| compound | symmetry | functional | remark | alloy formation enthalpy from the Cmmm parent compounds YSc3N4 and YAl3N4 [meV atom⁻¹] |
|---|---|---|---|---|
| YSc2AlN4 (yttrium scandium aluminum nitride) | Cmmm | PET-OMat-S (machine-learned potential) | doubtful: the cell and its end members may not have kept one structure | 21.73 |